Simulation summary

- Ba₂Sr₃Ca₄ (C2/m), point defect V_{Ca}× (next to 2 Ba, 4 Ca and 6 Sr), 36-site supercell, all Δμ = 0 relative to the elemental phases: PBEsol defect formation energy 0.97 eV
- Y₃Rh₉Sn₃Si₂ (P6̄2m), point defect V_{Rh}× (12-fold site), 34-site supercell, all Δμ = 0 relative to the elemental phases: HSE06 (remark: doubtful: it includes the strain energy of another functional's geometry) defect formation energy 2.81 eV
- LaPdGe₂, (001)-cut slab, around 9 Å in thickness: HSE06 calculated band gap 0.00 eV
- Ti₆In₂N (P3̄m1), point defect V_{In}×, 27-site supercell, all Δμ = 0 relative to the elemental phases: AM05 (remark: doubtful: it includes the strain energy of another functional's geometry) defect formation energy 4.21 eV
- KFeAs (P4/nmm), (100) surface, 3.8 Å film: PBEsol density of states within about 0.2 eV of the Fermi level 0.628 states/eV per atom, largest spin moment on one atom 1.827 μB
- NbMoSe₄ (C2/m), freestanding sheet, layer count 2: r²SCAN+D3(BJ) work function 5.68 eV
- Al₅InPAs₅ (R3): PBEsol volume 23.3 Å³ per atom
- Sn5Ge3Te4 (Cm): r²SCAN+rVV10 volume 32.7 Å³ per atom
- Sc₄Au₂AgGa (R3̄m), point defect Ga_{Ag}×, cell size N_atoms = 32: rev-vdW-DF2 density of states within about 0.4 eV of the Fermi level 0.895 states/eV per atom
- KHg₂AlS₄ (I222): HSE06 calculated widest gap near the Fermi level 2.629 eV, calculated gap between filled and empty levels 2.629 eV
- W₅Mo₂C₇ (P6̄m2): PET-OMAD-S (machine-learned potential) energy of formation -0.23 eV per atom
- Rh₂Al₅ (P6₃/mmc), point defect Pt_{Rh} (9-fold site), sublattice concentration 1/8: mTASK density of states within about 0.4 eV of the Fermi level 0.192 states/eV per atom